When gaseous RhMe3 (name: trimethylrhodium) is calculated with ωB97X-D3(BJ), the Rh-C distance (center to ligand) is 1.971 Å and the C-Rh-C angle is 97 degrees.
We ran ωB97X-D3(BJ) on the gas-phase protolysis Rh(CH2CHCHCH2)Cp + N2H4 → Rh(CH2CHCHCH2)(NH2NH) + CpH and found that its Rh-C distance (reacting bond in the first reactant) is 2.20 Å, its Rh-C Mayer bond order (reacting bond in the first reactant) is 1.89, its Hirshfeld charge on the Rh in the first reactant is 0.34 e, its H-N distance (reacting bond in the second reactant) is 1.02 Å and its H-N Mayer bond order (reacting bond in the second reactant) is 0.99.
When the transition state of the gas-phase protolysis Rh(CH2CHCH2)3 + H2O2 → Rh(CH2CHCH2)2(OOH) + CH3CHCH2 (singlet path) is calculated with ωB97X-D3(BJ), the Rh-C distance (breaking bond) is 2.27 Å, the Rh-C Mayer bond order (breaking bond) is 0.73, the H-O distance (breaking bond) is 1.24 Å, the H-O Mayer bond order (breaking bond) is 0.40, the Rh-O distance (forming bond) is 2.14 Å and the Rh-O Mayer bond order (forming bond) is 0.41.
When the gas-phase ligand exchange Rh(acac)(cod) + Zn(C2H5)2 → Rh(C2H5)(cod) + Zn(C2H5)(acac) (acac: acetylacetonate, cod: 1,5-cyclooctadiene) is calculated with ωB97X-D3(BJ), the Rh-C distance (new bond in the first product) is 2.03 Å, the Rh-C Mayer bond order (new bond in the first product) is 0.84, the Hirshfeld charge on the Rh in the first product is 0.25 e, the Zn-O distance (new bond in the second product) is 1.95 Å, the Zn-O Mayer bond order (new bond in the second product) is 1.01 and the Hirshfeld charge on the Zn in the second product is 0.51 e.
When the transition state for gas-phase ligand exchange between Rh(CH₂CHCH₂)₃ and BH₃ to give RhH(CH₂CHCH₂)₂ and BH₂CH₂CHCH₂ (step 2 of 2 along the singlet reaction coordinate) is calculated with ωB97X-D3(BJ), the Rh-C distance (bond that the reaction breaks) is 2.24 Å, the Rh-C Mayer bond order (bond that the reaction breaks) is 0.99, the B-H distance (bond that the reaction breaks) is 3.40 Å, the B-H Mayer bond order (bond that the reaction breaks) is 0.00, the Rh-H distance (bond that the reaction forms) is 1.57 Å and the Rh-H Mayer bond order (bond that the reaction forms) is 0.78.
We ran ωB97X-D3(BJ) on the transition state for gas-phase ligand exchange between Rh(CH₂CHCH₂)₃ and AlCl₃ to give Rh(CH₂CHCH₂)₂Cl and Al(CH₂CHCH₂)Cl₂ (step 1 of 2 along the singlet reaction coordinate) and found that its Rh-C distance (bond that the reaction breaks) is 2.29 Å, its Rh-C Mayer bond order (bond that the reaction breaks) is 0.98, its Al-Cl distance (bond that the reaction breaks) is 2.15 Å, its Al-Cl Mayer bond order (bond that the reaction breaks) is 1.00, its Rh-Cl distance (bond that the reaction forms) is 3.57 Å and its Rh-Cl Mayer bond order (bond that the reaction forms) is 0.05.
When the product complex of the gas-phase protolysis Rh(C2H4)2Cp + HI → Rh(C2H4)2I + CpH (S = 0) is calculated with ωB97X-D3(BJ), the Rh-C distance (bond that the reaction breaks) is 2.14 Å, the Rh-C Mayer bond order (bond that the reaction breaks) is 2.40, the H-I distance (bond that the reaction breaks) is 2.77 Å, the H-I Mayer bond order (bond that the reaction breaks) is 0.00, the Rh-I distance (bond that the reaction forms) is 2.71 Å and the Rh-I Mayer bond order (bond that the reaction forms) is 0.79.
We ran ωB97X-D3(BJ) on gaseous Rh(C2H4)⁻ (singlet, anion of: (ethylene)rhodium) and found that its Rh-C distance (center to ligand) is 2.033 Å.
When the transition state of the gas-phase protolysis RhCp(CO)2 + CH3OH → Rh(CH3O)(CO)2 + CpH (singlet path) is calculated with ωB97X-D3(BJ), the Rh-C distance (breaking bond) is 2.38 Å, the Rh-C Mayer bond order (breaking bond) is 0.64, the H-O distance (breaking bond) is 1.40 Å, the H-O Mayer bond order (breaking bond) is 0.24, the Rh-O distance (forming bond) is 2.03 Å and the Rh-O Mayer bond order (forming bond) is 0.48.
When gaseous Rh(CO)(NO)⁻ (doublet, anion of: carbonyl(nitrosyl)rhodium) is calculated with ωB97X-D3(BJ), the Rh-C distance is 1.815 Å, the Rh-N distance is 1.844 Å and the C-Rh-N angle is 132 degrees.
We ran ωB97X-D3(BJ) on the product complex of the gas-phase silylation Rh(CH2CHCH2)3 + SiHCl3 → Rh(CH2CHCH2)2(SiCl3) + CH3CHCH2 (singlet) and found that its Rh-C distance (bond that the reaction breaks) is 2.24 Å, its Rh-C Mayer bond order (bond that the reaction breaks) is 1.05, its H-Si distance (bond that the reaction breaks) is 2.98 Å, its H-Si Mayer bond order (bond that the reaction breaks) is 0.00, its Rh-Si distance (bond that the reaction forms) is 2.29 Å and its Rh-Si Mayer bond order (bond that the reaction forms) is 0.88.
We ran ωB97X-D3(BJ) on the post-reaction complex of the ligand exchange Rh(CH₂CHCH₂)(CO)₂ + SiH₂Cl₂ → RhCl(CO)₂ + SiH₂ClCH₂CHCH₂ in the gas phase (S = 0) and found that its Rh-C distance (bond that the reaction breaks) is 2.27 Å, its Rh-C Mayer bond order (bond that the reaction breaks) is 0.85, its Si-Cl distance (bond that the reaction breaks) is 3.87 Å, its Si-Cl Mayer bond order (bond that the reaction breaks) is 0.00, its Rh-Cl distance (bond that the reaction forms) is 2.33 Å and its Rh-Cl Mayer bond order (bond that the reaction forms) is 0.75.
We ran ωB97X-D3(BJ) on an intermediate in the gas-phase ligand-exchange reaction Rh(CH₂CHCH₂)₃ + AlH(CH₃)₂ → RhH(CH₂CHCH₂)₂ + Al(CH₂CHCH₂)(CH₃)₂ (2S+1 = 1, both reactant-side and product-side bonds present) and found that its Rh-C distance (bond that the reaction breaks) is 2.34 Å, its Rh-C Mayer bond order (bond that the reaction breaks) is 0.70, its Al-H distance (bond that the reaction breaks) is 1.76 Å, its Al-H Mayer bond order (bond that the reaction breaks) is 0.37, its Rh-H distance (bond that the reaction forms) is 1.64 Å and its Rh-H Mayer bond order (bond that the reaction forms) is 0.54.